First-principles data

With r2SCAN, we obtain for Hg4Te3Se [P-43m] an energy of formation of -0.2 eV per atom.
With PBEsol, we obtain for tetragonal YCo2Ge2 [I4/mmm, No. 139] ((001) in-plane biaxial strain of +3%) a volume of 16 Å³ per atom.
Calculations on monoclinic YScCu2Te4 [P2/m, No. 10] with r2SCAN (remark: without LO-TO splitting) yield a top optical phonon of 221 cm⁻¹.
With MACE-MPA-0 (machine-learned potential), we obtain for tetragonal Sr4BaTe5 [I4/mmm, No. 139] a bulk modulus of 33 GPa.
With PET-OMAD-S (machine-learned potential), we obtain for rhombohedral Al4Sb3As [R-3m, No. 166] a bulk modulus of 66 GPa.
With HSE06+D3(BJ), we obtain for orthorhombic YGaTe3 [Cmc21, No. 36] a calculated band gap of 1.0 eV.
Calculations on orthorhombic KRbCrH5 [Pmmm, No. 47] with optPBE-vdW (remark: not the ground state) yield a volume of 17 Å³ per atom.
With r2SCAN, we obtain for triclinic GaAsSSe3 [P1, No. 1] (remark: without LO-TO splitting) a top optical phonon of 383 cm⁻¹.
Calculations on tetragonal Ba2YO4 [I4/mmm, No. 139] with HSE06 yield a density of states within about 0.2 eV of the Fermi level of 0.860 states/eV per atom.
With BLYP, we obtain for Ga4In [C2/m] (remark: doubtful: it relaxed to a cell whose proportions differ from the given one's by over 8%) an energy of formation of 0.0 eV per atom.
With rVV10, we obtain for orthorhombic germanium dibromide (GeBr2) [P212121, No. 19] a mean distance to the nearest neighbour of 2.831 Å, a lattice constant a of 6.448 Å, a lattice constant b of 6.876 Å and a mean distance from the Br site to its first shell of neighbours of 2.832 Å.
With PBEsol, we obtain for rhombohedral La2CaSnO6 [R-3, No. 148] a density of 6.144 g/cm³, a mean distance to the nearest neighbour of 2.149 Å, a lattice constant a of 5.944 Å, a lattice constant c of 14.11 Å and a mean distance from the Ca site to its 6 nearest neighbours of 2.290 Å.
Calculations on Mg3ZnS2Se2 [R3m] with r2SCAN+D3(BJ) yield a static permittivity of 7.
Calculations on tetragonal Lu2PdAg [P4/mmm, No. 123] with PET-OMat-S (machine-learned potential) yield a bulk modulus of 81 GPa.
Calculations on tetragonal ScNb2Si [P4/mmm, No. 123] (fixed ScNb2Al cell) with r2SCAN (remark: without LO-TO splitting) yield a top optical phonon of 315 cm⁻¹.
With r2SCAN, we obtain for cubic Y3GaN [Pm-3m, No. 221] an electron-phonon coupling constant λ of 0.242 and an electrons' mean free path at 300 K of 8.652 nm.